{"compound": "In5P2AsSb2", "space_group": "P1", "system": "neutral In vacancy (site 2 of 5), 30-atom cell", "method": "DFT (r2SCAN)", "calculated occupied-unoccupied gap [eV]": 0.000}
{"compound": "SnGeTe2", "space_group": "Cm, No. 8", "method": "LAK", "calculated occupied-unoccupied gap [eV]": 0.452}
{"compound": "WMoSeTe3", "space_group": "P3m1", "system": "neutral W-on-Te antisite (site 1 of 3), 24-atom cell", "method": "rev-vdW-DF2", "calculated occupied-unoccupied gap [eV]": 0.000}
{"compound": "RuNiGe2", "space_group": "Pmn2_1, No. 31", "system": "Pt substitutional on Ru, 1 in 8", "method": "DFT (PBEsol)", "calculated occupied-unoccupied gap [eV]": 0.000}
{"compound": "TiSn3S4Se4", "space_group": "P3m1, No. 156", "system": "Al substitutional on Sn (next to 6 Se), 1 in 9", "method": "DFT (LDA)", "calculated occupied-unoccupied gap [eV]": 0.000}
{"compound": "Nb2VN3", "space_group": "Pmn21", "system": "neutral Nb vacancy (site 1 of 2), 24-atom cell", "method": "DFT (PBE)", "remark": "doubtful: the moment doesn't fit the electron count, so bands are partly filled on this k-mesh", "calculated occupied-unoccupied gap [eV]": 0.000}
{"compound": "Ru4Ge3Si", "space_group": "R3, No. 146", "method": "DFT (PBEsol)", "calculated occupied-unoccupied gap [eV]": 0.147}
{"compound": "InGa2Sb3", "space_group": "P3m1, No. 156", "system": "neutral Sb-site vacancy (next to 3 Ga and 1 In), 24-atom cell", "method": "PBE+D3", "calculated occupied-unoccupied gap [eV]": 0.000}
{"compound": "magnesium germanium nitride", "space_group": "R-3m, No. 166", "system": "C substitutional on N, 1 in 14", "method": "DFT (r2SCAN)", "remark": "doubtful", "calculated occupied-unoccupied gap [eV]": 0.500}
{"compound": "In6AsSb5", "space_group": "P3m1", "system": "Sn substituting for Sb (site 4 of 5), 20% Sn", "method": "r2SCAN+D3(BJ)", "calculated occupied-unoccupied gap [eV]": 0.000}
{"compound": "cubic strontium disilicide", "method": "rSCAN", "calculated occupied-unoccupied gap [eV]": 0.000}
{"compound": "half-Heusler ScPtSb", "space_group": "F-43m", "system": "neutral Pt-on-Sc antisite, 24-atom cell", "method": "MS2", "calculated occupied-unoccupied gap [eV]": 0.000}
{"compound": "SnSi7Ge8", "space_group": "P1", "system": "neutral Si vacancy (site 1 of 7), 32-atom cell", "method": "DFT (PBE)", "calculated occupied-unoccupied gap [eV]": 0.000}
{"compound": "Ga2Al3As3Sb2", "space_group": "P1, No. 1", "system": "neutral antisite Al on the Sb sublattice (next to 3 Al and 1 Ga), 30-atom cell", "method": "r2SCAN0", "remark": "doubtful: the step to a band edge, which was taken from another method's bands, may not hold here", "calculated occupied-unoccupied gap [eV]": 0.000}
{"compound": "zinc-blende InSb", "space_group": "F-43m", "system": "Cd substituting for In, 1 in 16", "method": "PBEsol+U", "calculated occupied-unoccupied gap [eV]": 0.000}
{"compound": "In4N2PAs", "space_group": "I-42m, No. 121", "system": "neutral antisite P on the As sublattice, 32-atom cell", "method": "HSEsol", "calculated occupied-unoccupied gap [eV]": 0.000}
{"compound": "stannite-type copper zinc tin sulfide", "method": "DFT (PBEsol)", "calculated occupied-unoccupied gap [eV]": 0.022, "calculated widest gap in the density of states around E_F [eV]": 0.205}
{"compound": "Bi3Sb3SeTe8", "space_group": "P1, No. 1", "method": "PBE+D3(BJ)", "calculated occupied-unoccupied gap [eV]": 0.101}
{"compound": "aluminium monoxycarbide", "space_group": "Ima2, No. 46", "system": "Se substitutional on O (site 2 of 2), 1 in 8", "method": "vdW-DF2", "calculated occupied-unoccupied gap [eV]": 0.089}
{"compound": "In2GaP2As", "space_group": "P3m1, No. 156", "system": "Se substitutional on As, 1 in 4", "method": "PW91", "calculated occupied-unoccupied gap [eV]": 0.000}
{"compound": "Ga2PAs", "space_group": "C2", "system": "neutral P vacancy (site 1 of 3), 36-atom cell", "method": "DFT (PBE)", "calculated occupied-unoccupied gap [eV]": 0.000}
{"compound": "MoSeTe", "space_group": "P-3m1", "system": "Br substituting for Te, under +1.2% of biaxial strain in the (0001) plane (on the ordered crystal's own axes), 1 in 8", "method": "hybrid DFT (HSE06)", "calculated occupied-unoccupied gap [eV]": 0.000, "maximum local spin moment [μ_B]": 0.333}
{"compound": "Ba2TiSnO6", "space_group": "P4mm, No. 99", "system": "F substitutional on O (next to 2 Sn), 16.7% F", "method": "DFT (PBE)", "calculated occupied-unoccupied gap [eV]": 0.000}
{"compound": "C40 moly disilicide", "system": "Nb substitutional on Mo, 1 in 9", "method": "PBE+rVV10L", "calculated occupied-unoccupied gap [eV]": 0.000}
{"compound": "Cd2HgZnSe4", "space_group": "P1, No. 1", "system": "Cu substitutional on Hg, 1 in 4", "method": "DFT (PBE)", "calculated occupied-unoccupied gap [eV]": 0.000}
{"compound": "InGa3AlAs5", "space_group": "P1", "method": "DFT (PBE)", "calculated occupied-unoccupied gap [eV]": 0.185}
{"compound": "Ga5AlAs5Sb", "space_group": "P3m1, No. 156", "system": "Ge substitutional on As (site 1 of 5), 5% Ge", "method": "DFT (LDA)", "calculated occupied-unoccupied gap [eV]": 0.000}
{"compound": "PbSnSe2", "space_group": "R-3m", "system": "Ag substituting for Pb, 1 in 7", "method": "rSCAN", "calculated occupied-unoccupied gap [eV]": 0.000}
{"compound": "SnSi2Ge3", "space_group": "P3m1", "system": "neutral Ge-on-Sn antisite (site 1 of 2), 48-atom cell", "method": "WC", "calculated occupied-unoccupied gap [eV]": 0.000}
{"compound": "altaite (lead(II) telluride)", "system": "neutral antisite Te on the Pb sublattice, 32-atom cell", "method": "revTPSS", "calculated occupied-unoccupied gap [eV]": 0.000}
{"compound": "Sn2SSe3", "space_group": "P3m1, No. 156", "system": "Bi substitutional on Sn (next to 6 Se), 12.5% Bi", "method": "DFT (LDA)", "calculated occupied-unoccupied gap [eV]": 0.000}
{"compound": "RuAl2", "space_group": "Fddd", "method": "mBJ", "calculated occupied-unoccupied gap [eV]": 0.063}